DFT results

Calculations on LaNiC2 (lanthanum nickel carbide) (Amm2) with r2SCAN yield a mass density of 6.61 g/cm3, a ΔE vs. competing phases of -33 meV per atom, a crystal binding energy relative to isolated atoms of 6.30 eV per atom and a total DOS at the Fermi energy of 0.51 per eV per atom.
With r2SCAN, we obtain for epsilon-tricopper antimonide a V/N of 14.7 Å3/atom.